Simulation summary

Calculations on a (11-20)-oriented Ba2NiCu surface (space group R3m, #160) (6.4 Å film) with HISS (remark: doubtful: it includes the strain energy of another functional's geometry) yield a γ_surf of 0.47 J/m².
With r²SCAN, we obtain for a (100)-oriented MgH2OCl2 surface (space group Pnma, #62) (8.8 Å film) a γ_surf of 0.27 J/m².
With r²SCAN, we obtain for a (100)-oriented FeCoPt surface (space group I4mm, #107) (6.7 Å film) (remark: doubtful: it includes the strain energy of another functional's geometry) a γ_surf of 2.19 J/m².
With r²SCAN+SOC, we obtain for the (001) surface of CaIrInGa2Al (space group Pmma) (21.3 Å film) a γ_surf of 1.07 J/m².
Calculations on a (110)-oriented CaYIr surface (space group F-43m, #216) (21.4 Å film) with N12-SX (remark: doubtful: it includes the strain energy of another functional's geometry) yield a γ_surf of 0.90 J/m².
With HSE, we obtain for a (101)-oriented tetragonal rutile SnO2 surface (8.0 Å film) a γ_surf of 1.65 J/m².
Calculations on a (100)-oriented Hf2In5 surface (space group P4/mbm, #127) (5.1 Å film) with MACE-MPA-0 (machine-learned potential) yield a γ_surf of 0.87 J/m².
With r²SCAN, we obtain for a (001)-oriented InTaO4 surface (space group C2/m, #12) (13.2 Å film) a γ_surf of 1.17 J/m².
With PET-MAD-S 1.6 (machine-learned potential), we obtain for a (010)-oriented ordered Cd0.8Hg0.2S0.8Te0.2 surface (space group Cm, #8) (6.3 Å film) a γ_surf of 0.40 J/m².
With PET-OMat-S+D3(BJ) (machine-learned potential), we obtain for a (100)-oriented ordered Mg0.4Zn0.6S surface (space group Imm2, #44) (3.9 Å film) a γ_surf of 0.61 J/m².
With r²SCAN+D3(BJ)-ATM, we obtain for a (100)-oriented CsVSe2 surface (space group C2/c, #15) (10.5 Å film) (remark: doubtful: it includes the strain energy of another functional's geometry) a γ_surf of 0.26 J/m².
Calculations on the (110) surface of RhNbO4 (space group I41md) (11.9 Å film) with r²SCAN yield a γ_surf of 1.36 J/m².
Calculations on a (11-20)-oriented Rb2NaIrCl6 surface (space group P-3m1, #164) (10.5 Å film) with BLYP (remark: doubtful: it includes the strain energy of another functional's geometry) yield a γ_surf of 0.15 J/m².
Calculations on a (100)-oriented NaCaClBr2 surface (space group Cmcm, #63) (6.2 Å film) with r²SCAN+D3(BJ) (remark: doubtful: it includes the strain energy of another functional's geometry) yield a γ_surf of 0.47 J/m².
Calculations on a (110)-oriented TaPdZn2 surface (space group P4/mmm, #123) (10.1 Å film) with MS-PBEl (remark: doubtful: it includes the strain energy of another functional's geometry) yield a γ_surf of 1.81 J/m².
Calculations on a (101)-oriented Mn2GeSe4 surface (space group I-42m, #121) (15.2 Å film) with r²SCAN (remark: not the ground state) yield a γ_surf of 0.36 J/m².
With LDA, we obtain for the (10-10) surface of La3CoAl3Si2 (space group P-62m) (12.2 Å film) (remark: doubtful: it includes the strain energy of another functional's geometry) a γ_surf of 1.19 J/m².
Calculations on a (0001)-oriented Ca3Sn surface (space group P63/mmc, #194) (8.3 Å film) with optB88-vdW (remark: doubtful: it includes the strain energy of another functional's geometry) yield a γ_surf of 0.72 J/m².
With PET-OMat-S+D3(BJ) (machine-learned potential), we obtain for a (001)-oriented Mg3WO6 surface (space group P21/c, #14) (11.3 Å film) a γ_surf of 1.56 J/m².
With LDA, we obtain for a (11-20)-oriented ordered Mg0.4Zn0.6S0.2Se0.8 surface (space group R3m, #160) (8.0 Å film) (remark: doubtful: it includes the strain energy of another functional's geometry) a γ_surf of 0.58 J/m².
With r²SCAN, we obtain for the (110) surface of Nb5Pd4Au (space group P4/mmm) (3.9 Å film) a γ_surf of 2.13 J/m².
With r²SCAN+rVV10, we obtain for a (010)-oriented V2TiMoO8 surface (space group Cmm2, #35) (9.9 Å film) a γ_surf of 0.86 J/m².
Calculations on a (100)-oriented Fe5Ni7 surface (space group C2/m, #12) (10.5 Å film) with WC (remark: doubtful: it includes the strain energy of another functional's geometry) yield a γ_surf of 2.91 J/m².
Calculations on a (100)-oriented NbRhNi2 surface (space group Pmmn, #59) (8.5 Å film) with r²SCAN yield a γ_surf of 2.40 J/m².